Computed values

* silicon(IV) sulfide (P21/c), platinum substitutional on silicon, 1-in-12 replacement: DFT (LDA) (remark: doubtful: it includes the strain energy of another functional's geometry) ΔE_sub 3.2 eV
* RbTlS (P3m1), iodine substitutional on sulfur, 1-in-9 replacement: DFT-PBEsol (remark: doubtful) ΔE_sub 0.3 eV
* GaBP2 (P-4m2), selenium substitutional on phosphorus, 1-in-16 replacement: SCAN+rVV10 (remark: doubtful: it includes the strain energy of another functional's geometry) ΔE_sub 1.3 eV
* WMoSe2Te2 (P-3m1), antimony substitutional on tungsten, 1-in-6 replacement: optB88-vdW (remark: doubtful: it includes the strain energy of another functional's geometry) ΔE_sub 2.9 eV
* Ti2MnIn (P4/mmm), Tl substituting for In, 1 in 8: MACE-MPA-0 (machine-learned potential) (remark: doubtful: it relaxed to a cell whose proportions differ from the given one's by over 8%) ΔE_sub 0.6 eV
* Ta2WS5Se (Cm), tellurium substitutional on sulfur (site 3 of 3), 1-in-20 replacement: SevenNet-l3i5 (machine-learned potential) (remark: doubtful: it includes the strain energy of another functional's geometry) ΔE_sub 1.1 eV
* Li2In2STe3 (C2), I substituting for Te (site 1 of 2), 1 in 12: PET-OMat-S (machine-learned potential) ΔE_sub -0.1 eV
* Ba8Pd3Cu (R-3m), nickel substitutional on palladium, 1-in-6 replacement: PET-OMat-S (machine-learned potential) ΔE_sub 1.4 eV
* Ti3Co4Cu (R-3m), Pt substituting for Co (next to 6 Co, 3 Cu and 5 Ti), 1 in 16: PET-OMat-S (machine-learned potential) ΔE_sub -0.7 eV
* brannerite UTi2O6, scandium substitutional on titanium, 1-in-8 replacement: DFT-r2SCAN (remark: doubtful: it includes the strain energy of another functional's geometry) ΔE_sub -1.3 eV
* Ga2PSb (P1), cadmium substitutional on gallium (site 4 of 6), 1-in-12 replacement: PET-OMat-S+D3(BJ) (machine-learned potential) ΔE_sub 0.9 eV
* PbZnSe2 (P63mc), silver substitutional on lead, 1-in-8 replacement: rev-vdW-DF2 (remark: doubtful) ΔE_sub 1.4 eV
* TiIrSi (Pnma), W substituting for Ti, 1 in 8: DFT-r2SCAN ΔE_sub 1.7 eV
* LiCa2NTe (P4/mmm), cobalt substitutional on lithium, 1-in-6 replacement: DFT-PBEsol (remark: doubtful) ΔE_sub 1.4 eV
* Ga3AlN2P2 (Amm2), lead substitutional on aluminum, 1-in-4 replacement: r²SCAN+rVV10 ΔE_sub 3.5 eV
* KTlCl2 (P4/mmm), rubidium substitutional on potassium, 1-in-8 replacement: DFT-r2SCAN ΔE_sub 0.0 eV